Computed values

Be3Zn3Se3TeS2 (P31m)
functional: PBEsol
hole conductivity effective mass (directional harmonic mean): 0.446 m_e
Hill shear modulus: 37.73 GPa
E_VRH: 96.31 GPa
maximum zone-centre vibrational frequency of the computational cell: 532.9 cm-1
Poisson's ratio (Hill): 0.276
aggregate compressional wave velocity V_P: 5.122 km/s

LaB2O4Br (P-1)
functional: PBEsol+D3
hole conductivity effective mass (directional harmonic mean): 1.443 m_e